DFT results

CClN [R3m, rhombohedral]; rVV10; bulk modulus: 12 GPa
RhPt3 [Pmmn]; HSEsol; density of states within about 0.2 eV of the Fermi level: 0.815 states/eV per atom